First-principles data

At the HSE06 level, the (001) facet of GeO₂ (germanium dioxide) in C2/m (19.6 Å thick layer) shows an avg. NN distance r_NN of 1.864 angstrom, a slab thickness between the outermost nuclei of 19.86 angstrom and a minimum nearest-neighbour distance of 1.797 angstrom.
At the r²SCAN level, the (110) facet of Au4 Ca5 Pd1 in P4/mmm (5.0 Å thick layer) shows an avg. NN distance r_NN of 2.909 angstrom, a slab thickness between the outermost nuclei of 2.813 angstrom and a minimum nearest-neighbour distance of 2.827 angstrom.
According to r²SCAN, the (100) facet of Ba1 Ca1 Sb1 in P4/nmm (7.4 Å thick layer) has an avg. NN distance r_NN of 3.304 angstrom, a slab thickness between the outermost nuclei of 6.220 angstrom and a minimum nearest-neighbour distance of 3.147 angstrom.
According to r²SCAN, the (101) surface of Pt4GaSn in P4/mmm (13.7 Å film) has an avg. NN distance r_NN of 2.529 angstrom, a slab thickness between the outermost nuclei of 11.62 angstrom and a minimum nearest-neighbour distance of 2.447 angstrom.
According to GGA-PBEsol, the (100) facet of Al2 B2 Co3 in Cmmm (5.8 Å thick layer) has an avg. NN distance r_NN of 2.091 angstrom and a minimum nearest-neighbour distance of 1.750 angstrom.
According to HSE06, the (010) surface of CdZn4S3Te2 in Imm2 (8.1 Å film) has an avg. NN distance r_NN of 2.402 angstrom, a slab thickness between the outermost nuclei of 7.373 angstrom and a minimum nearest-neighbour distance of 2.287 angstrom.
At the GGA-PBEsol level, the (110) facet of Pt2 Si2 Zn1 in C2/m (4.1 Å thick layer) shows an avg. NN distance r_NN of 2.343 angstrom, a slab thickness between the outermost nuclei of 3.192 angstrom and a minimum nearest-neighbour distance of 2.295 angstrom.
At the HSE06 level, the (100) facet of Hg2 S3 Zn1 in Cmc2₁ (12.1 Å thick layer) shows an avg. NN distance r_NN of 2.397 angstrom, a slab thickness between the outermost nuclei of 10.17 angstrom and a minimum nearest-neighbour distance of 2.335 angstrom.
At the r²SCAN level, the (001) facet of La5 Ru1 Te4 in I4/m (6.4 Å thick layer) shows an avg. NN distance r_NN of 2.965 angstrom, a slab thickness between the outermost nuclei of 3.647 angstrom and a minimum nearest-neighbour distance of 2.763 angstrom.
According to r²SCAN, the (10-10) facet of Ag1 Al2 Au2 Mg1 in P-3m1 (7.8 Å thick layer) has an avg. NN distance r_NN of 2.611 angstrom, a slab thickness between the outermost nuclei of 6.054 angstrom and a minimum nearest-neighbour distance of 2.570 angstrom.
According to r²SCAN, the (110) surface of Fe4CoPt2Ni in P4mm (7.5 Å film) has an avg. NN distance r_NN of 2.483 angstrom, a slab thickness between the outermost nuclei of 6.228 angstrom and a minimum nearest-neighbour distance of 2.320 angstrom.
At the r²SCAN level, the (010) facet of Ag1 In5 in Cmmm (19.6 Å thick layer) shows an avg. NN distance r_NN of 3.181 angstrom, a slab thickness between the outermost nuclei of 18.25 angstrom and a minimum nearest-neighbour distance of 3.168 angstrom.
At the GGA-PBEsol level, the (001) facet of Br1 F2 Na1 Sn1 in P2₁/m (7.7 Å thick layer) shows an avg. NN distance r_NN of 2.312 angstrom, a slab thickness between the outermost nuclei of 5.573 angstrom and a minimum nearest-neighbour distance of 2.098 angstrom.
According to r²SCAN, the (010) surface of MgNiSi in Pnma (7.9 Å film) has an avg. NN distance r_NN of 2.394 angstrom, a slab thickness between the outermost nuclei of 6.221 angstrom and a minimum nearest-neighbour distance of 2.213 angstrom.
According to r²SCAN, the (100) facet of Ba1 Cu1 Sn1 in P4/nmm (9.4 Å thick layer) has an avg. NN distance r_NN of 2.857 angstrom, a slab thickness between the outermost nuclei of 7.504 angstrom and a minimum nearest-neighbour distance of 2.577 angstrom.
At the HSE06 level, the (001) surface of KTlCl4 in I41/a (3.8 Å film) shows an avg. NN distance r_NN of 2.568 angstrom, a slab thickness between the outermost nuclei of 2.647 angstrom and a minimum nearest-neighbour distance of 2.442 angstrom.